[PBE0-D3(BJ)/SMD//B3LYP-D4] the aqueous cleavage of the Ga-O bond of GaF2(H2O)-OGa(OH)2(H2O) (a cluster model of Ga2O3) by HF2⁻, 3 further explicit waters, etchant at 1 mol/L, a path on which the metal first binds the new group (remark: this method missed its lab check; includes the metal's uptake of water; the metal may hold too few waters; forms with a further bridge, which can be much lower, were left out): Gibbs energy of the product complex relative to the separated reactants (25 °C) = -24.7 kJ/mol
[r2SCAN-D4/SMD//B3LYP-D4] the aqueous cleavage of the Si-O bond of Si(OH)3-OAl(OH)2(H2O) (a cluster model of a silicate of Al) by water, 3 further explicit waters, in pure water, associative path (remark: this method missed its lab check; includes the metal's uptake of water; the metal may hold too few waters; forms with a further bridge, which can be much lower, were left out): Gibbs energy of the product complex relative to the separated reactants (25 °C) = -11.7 kJ/mol
[LC-ωPBE-D3(BJ)/SMD//B3LYP-D4] breaking of the Si-N bond by HF₂⁻(aq) in SiN_x modeled as the cluster Si(OH)₃-NH₂, no further explicit waters, etchant at 1 mol/L, associative path (remark: this method missed its lab check; with so few waters the separated reactants lie too high, so the etchant seems too reactive): Gibbs energy of the product complex relative to the separated reactants (25 °C) = -28.6 kJ/mol
[LC-ωPBE-D3(BJ)/SMD//B3LYP-D4] wet-etch step in which aqueous HF₂⁻ breaks the Si-O bond of the SiO₂ cluster model Si(OSiH₃)F₂-OSiH₃, 1 further explicit water, etchant at 1 mol/L, associative path (remark: this method missed its lab check; with so few waters the separated reactants lie too high, so the etchant seems too reactive): Gibbs energy of the product complex relative to the separated reactants (25 °C) = -2.1 kJ/mol
[r2SCAN-D4/SMD//B3LYP-D4] breaking of the Si-N bond of Si(OSiH₃)(NH₂)₂-NHSiH₃ by a pair of HF in water (silicon oxynitride cluster model), 3 further explicit waters, etchant at 1 mol/L, its parts already together, associative path (remark: this method missed its lab check): Gibbs energy of the product complex relative to the separated reactants (25 °C) = -141.2 kJ/mol
[ωB97M-V/SMD//B3LYP-D4] tin–oxygen bond rupture by H₂O₂ in water, with the oxygen–oxygen bond preserved, for the Sn(OH)₃–OSi(OH)₃ cluster representing tin silicate, 3 further explicit waters, etchant at 1 mol/L, a path on which the metal first binds the new group (remark: this method missed its lab check; includes the metal's uptake of water; the metal may hold too few waters; forms with a further bridge, which can be much lower, were left out): Gibbs energy of the product complex relative to the separated reactants (25 °C) = -19.6 kJ/mol
[LC-ωPBE-D3(BJ)/SMD//B3LYP-D4] H₃PO₄-promoted hydrolytic scission of the Si-O bond in SiF₃-OGe(OH)₃, modelling oxidized SiGe, in aqueous solution, 3 further explicit waters, etchant at 1 mol/L, associative path (remark: this method missed its lab check): Gibbs energy of the product complex relative to the separated reactants (25 °C) = 29.0 kJ/mol
[ωB97M-V/C-PCM//B3LYP-D4] rupture of the In–O linkage in [In(OH)₃-OSi(OH)₃]⁻, a cluster model of indium silicate, on reaction with OH⁻ under aqueous conditions, 3 further explicit waters, etchant at 1 mol/L, hydrolysis (remark: this method missed its lab check; continuum solvation is poor at so high a charge; includes the metal's uptake of water; the metal may hold too few waters; forms with a further bridge, which can be much lower, were left out): Gibbs energy of the product complex relative to the separated reactants (25 °C) = -2.8 kJ/mol
[ωB97M-V/SMD//B3LYP-D4] aqueous cleavage of the Si-O bond of Si(OH)-O at a corner of the cube Si8O12, whose other corners bear H (a cluster model of SiO2) by H3PO4, 3 further explicit waters, etchant at 1 mol/L, associative path (remark: this method missed its lab check): Gibbs energy of the product complex relative to the separated reactants (25 °C) = 26.1 kJ/mol
[PBE0-D3(BJ)/SMD//B3LYP-D4] aqueous cleavage of the Si-Si bond of SiH₂-SiH₂ in the ring SiH₂(SiH₂)₅ (a cluster model of amorphous silicon) by F⁻, 3 further explicit waters, etchant at 1 mol/L, associative path (remark: this method missed its lab check): Gibbs energy of the product complex relative to the separated reactants (25 °C) = 0.5 kJ/mol
[ωB97M-V/C-PCM//B3LYP-D4] Si–O scission in Si(OH)F₂-OH(aq) by H₃PO₄ + H₃O⁺, 3 further explicit waters, etchant at 1 mol/L, its parts already together, associative path (remark: this method missed its lab check): Gibbs energy of the product complex relative to the separated reactants (25 °C) = 39.1 kJ/mol
[ωB97M-V/SMD//B3LYP-D4] wet-etch step in which OH⁻(aq) cleaves the Si-Si bond of SiF₃-SiF₃ (cluster model of Si), 3 further explicit waters, etchant at 1 mol/L, associative path (remark: this method missed its lab check): Gibbs energy of the product complex relative to the separated reactants (25 °C) = -222.4 kJ/mol
[ωB97M-V/SMD//B3LYP-D4] Si-Ge bond oxidation of the SiGe model cluster SiH₂(OH)-GeH₃ by aqueous peroxyacetic acid/HF, 3 further explicit waters, etchant at 1 mol/L, its parts already together, multistep oxidation (remark: this method missed its lab check): Gibbs energy of the product complex relative to the separated reactants (25 °C) = -447.1 kJ/mol
[PBE0-D3(BJ)/SMD//B3LYP-D4] the aqueous cleavage of the Si-Si bond of SiH(OSiH3)(SiH3)-SiH3 (a cluster model of silicon's native oxide) by HF2⁻ with NH4⁺, 3 further explicit waters, etchant at 1 mol/L, its parts already together, associative path (remark: this method missed its lab check): Gibbs energy of the product complex relative to the separated reactants (25 °C) = -67.9 kJ/mol
[r2SCAN-D4/SMD//B3LYP-D4] NH₃-assisted hydrolysis of the Si–O bond in Si(OH)₃-OH in water, 3 further explicit waters, etchant at 1 mol/L, associative path (remark: this method missed its lab check): Gibbs energy of the product complex relative to the separated reactants (25 °C) = 14.9 kJ/mol
[r2SCAN-D4/SMD//B3LYP-D4] Ge–O bond-breaking reaction in aqueous HF₂⁻ etching of SiGe oxide, modeled by the Ge(OH)F₂-OSiH₃ cluster, 3 further explicit waters, etchant at 1 mol/L, associative path (remark: this method missed its lab check): Gibbs energy of the product complex relative to the separated reactants (25 °C) = -64.0 kJ/mol